Calculated properties

Silver on the nickel site (Ag$_{\mathrm{Ni}}$) in hafnium titanium nickel silicide (Hf$_2$TiNi$_4$Si$_4$) (space group Immm, no. 71) (sublattice concentration 1/12) was studied in SevenNet-0 (machine-learned potential), where its substitution energy equals 2.02 eV.
Bismuth on the antimony site (Bi$_{\mathrm{Sb}}$) in ordered AlAs$_{0.75}$Sb$_{0.25}$ (space group I$\bar{4}$2m, no. 121) (sublattice concentration 1/4) was studied in PET-OMat-S (machine-learned potential), where its substitution energy equals 0.64 eV.
Within SOGGA, osmium on the ruthenium site (Os$_{\mathrm{Ru}}$) in magnesium ruthenium germanide (MgRu$_2$Ge$_2$) (space group I4/mmm, no. 139) (sublattice concentration 1/10) (remark: doubtful: it includes the strain energy of another functional's geometry) is found to have a substitution energy of 0.74 eV.
Bismuth on the sulfur site (Bi$_{\mathrm{S}}$) in ordered ZrS$_{0.4}$Se$_{1.6}$ (space group P$\bar{1}$, no. 2) (sublattice concentration 1/4) was studied in DFT (LDA) (remark: doubtful: it includes the strain energy of another functional's geometry), where its substitution energy equals 2.89 eV.
Within DFT (r2SCAN), arsenic on the aluminum site (As$_{\mathrm{Al}}$) in β-aluminum titanate (space group Cmcm, no. 63) (sublattice concentration 1/12) is found to have a substitution energy of 7.05 eV.
Phosphorus on the sulfur site (P$_{\mathrm{S}}$) (site 2 of 3) in strontium hafnium sulfide (Sr$_2$Hf$_3$S$_8$) (space group C2/m, no. 12) (sublattice concentration 1/16) was studied in hybrid DFT (HSE06), where its substitution energy equals 2.82 eV.
Zirconium on the tantalum site (Zr$_{\mathrm{Ta}}$) (site 1 of 2) in Ta$_3$V$_2$CN$_4$ (space group P$\bar{6}$m2, no. 187) (sublattice concentration 1/12) was studied in MACE-MPA-0 (machine-learned potential), where its substitution energy equals -0.46 eV.
Zinc on the germanium site (Zn$_{\mathrm{Ge}}$) in alpha-germanium selenide (space group Pnma, no. 62) (sublattice concentration 1/16) was studied in DFT (LDA) (remark: doubtful: it includes the strain energy of another functional's geometry), where its substitution energy equals -0.08 eV.
Within r²SCAN+SOC, titanium on the hafnium site (Ti$_{\mathrm{Hf}}$) in hafnium nickel boride (HfNi$_2$B$_2$) (space group I4/mmm, no. 139) (sublattice concentration 1/5) is found to have a substitution energy of 0.38 eV.
Within r²SCAN+rVV10, bromine on the sulfur site (Br$_{\mathrm{S}}$) (site 3 of 3) in lanthanum titanium aluminum sulfide (La$_3$TiAlS$_7$) (space group P6$_3$, no. 173) (sublattice concentration 1/14) (remark: doubtful: it includes the strain energy of another functional's geometry) is found to have a substitution energy of 0.51 eV.
Zinc on the vanadium site (Zn$_{\mathrm{V}}$) in Ni$_3$V$_2$O$_8$ (nickel orthovanadate) (space group Cmce, no. 64) (sublattice concentration 1/4) was studied in vdW-DF-cx (remark: doubtful: it includes the strain energy of another functional's geometry), where its substitution energy equals 5.37 eV.
Within r²SCAN+D3(BJ)-ATM, oxygen on the phosphorus site (O$_{\mathrm{P}}$) (site 4 of 4) in ordered NbAs$_{0.375}$P$_{0.625}$ (space group Amm2, no. 38) (sublattice concentration 1/10) is found to have a substitution energy of -0.22 eV.
Yttrium on the ruthenium site (Y$_{\mathrm{Ru}}$) in B2 ruthenium aluminide (sublattice concentration 1/16) was studied in DFT (r2SCAN), where its substitution energy equals 1.64 eV.
Within mBEEF, lutetium on the magnesium site (Lu$_{\mathrm{Mg}}$) in Mg$_2$GeO$_4$ (magnesium orthogermanate) (space group Fd$\bar{3}$m, no. 227) (sublattice concentration 1/8) (remark: doubtful: it includes the strain energy of another functional's geometry) is found to have a substitution energy of 1.10 eV.
Within hybrid DFT (HSE06), bismuth on the germanium site (Bi$_{\mathrm{Ge}}$) in SrCu$_2$GeSe$_4$ (space group Ama2, no. 40) (sublattice concentration 1/4) is found to have a substitution energy of 1.50 eV.
Within AM05, Hf substituting for Sc in Mg3Sc3Rh2 (space group P-62m) (1 in 9) (remark: doubtful: it includes the strain energy of another functional's geometry) is found to have a substitution energy of 0.18 eV.
Strontium on the barium site (Sr$_{\mathrm{Ba}}$) in lithium barium phosphide (LiBaP) (space group P$\bar{6}$m2, no. 187) (sublattice concentration 1/8) was studied in r²SCAN+rVV10, where its substitution energy equals 0.09 eV.
Within DFT (LDA), tungsten on the silicon site (W$_{\mathrm{Si}}$) (4-fold site) in platinum silicide (Pt$_2$Si$_3$) (space group P6$_3$/mmc, no. 194) (sublattice concentration 1/18) (remark: doubtful: it includes the strain energy of another functional's geometry) is found to have a substitution energy of 2.70 eV.
Within DFT (PBEsol), zinc on the silicon site (Zn$_{\mathrm{Si}}$) (next to 5 Ir and 4 Ta) in tantalum iridium silicide (TaIrSi) (space group P2$_1$/m, no. 11) (sublattice concentration 1/12) is found to have a substitution energy of 1.93 eV.
Within OFR2, copper on the germanium site (Cu$_{\mathrm{Ge}}$) in A15 Mo$_3$Ge (sublattice concentration 1/8) (remark: doubtful: it includes the strain energy of another functional's geometry) is found to have a substitution energy of 0.68 eV.
Boron on the germanium site (B$_{\mathrm{Ge}}$) in clinopyroxene magnesium metagermanate (space group C2/c, no. 15) (sublattice concentration 1/8) was studied in PBEsol+D3 (remark: doubtful: it includes the strain energy of another functional's geometry), where its substitution energy equals 0.15 eV.
Calcium on the copper site (Ca$_{\mathrm{Cu}}$) in stannite-type Cu$_2$ZnGeTe$_4$ (sublattice concentration 1/10) was studied in DFT (LDA) (remark: doubtful: it includes the strain energy of another functional's geometry), where its substitution energy equals -1.99 eV.
Within DFT (r2SCAN), selenium on the bromine site (Se$_{\mathrm{Br}}$) (next to 6 K) in cesium potassium bromide (CsK$_2$Br$_3$) (space group P$\bar{3}$m1, no. 164) (sublattice concentration 1/12) is found to have a substitution energy of 2.96 eV.
Within PET-OMAD-S (machine-learned potential), lead on the magnesium site (Pb$_{\mathrm{Mg}}$) in magnesium yttrium oxide (MgY$_3$O) (space group R$\bar{3}$m, no. 166) (sublattice concentration 1/7) is found to have a substitution energy of -1.16 eV.
Within r²SCAN+rVV10, vanadium on the aluminum site (11-fold site) in intermetallic Pt$_2$Al$_3$ (space group P$\bar{3}$m1, no. 164) (sublattice concentration 1/27) (remark: doubtful: it includes the strain energy of another functional's geometry) is found to have a substitution energy of 1.61 eV.
As substituting for Bi in Pt9In2Bi (space group P4/mmm) (1 in 4) was studied in r²SCAN+SOC (remark: doubtful: it includes the strain energy of another functional's geometry), where its substitution energy equals -0.16 eV.
Within TM, bismuth on the lead site (Bi$_{\mathrm{Pb}}$) (site 2 of 2) in PbO (lead(II) oxide) (space group P6$_3$mc, no. 186) (sublattice concentration 1/16) (remark: doubtful: it includes the strain energy of another functional's geometry) is found to have a substitution energy of 0.77 eV.
Within DFT (LDA), molybdenum on the vanadium site (Mo$_{\mathrm{V}}$) in rutile vanadium dioxide (space group P4$_2$/mnm, no. 136) (sublattice concentration 1/8) (remark: doubtful: it includes the strain energy of another functional's geometry) is found to have a substitution energy of 1.51 eV.
Lead on the indium site (Pb$_{\mathrm{In}}$) in indium bismuth selenide (In$_2$Bi$_2$Se$_5$) (space group P$\bar{3}$m1, no. 164) (sublattice concentration 1/14) was studied in r²SCAN+D3(BJ) (remark: doubtful: it includes the strain energy of another functional's geometry), where its substitution energy equals -0.23 eV.
Antimony on the germanium site (Sb$_{\mathrm{Ge}}$) in strontium magnesium zinc germanide (SrMg$_2$Zn$_2$Ge$_2$) (space group R$\bar{3}$m, no. 166) (sublattice concentration 1/8) was studied in hybrid DFT (HSE06) (remark: doubtful: it includes the strain energy of another functional's geometry), where its substitution energy equals 0.12 eV.
Hafnium on the zirconium site (Hf$_{\mathrm{Zr}}$) (site 1 of 3) in zirconium niobium carbide (Zr$_5$NbC$_5$) (space group C2/m, no. 12) (sublattice concentration 1/15) was studied in PET-OMAD-S (machine-learned potential), where its substitution energy equals -0.05 eV.
Cl substituting for Se in Hg2Zn2SeTe3 (space group R3m) (1 in 4) was studied in hybrid DFT (HSE06), where its substitution energy equals 0.46 eV.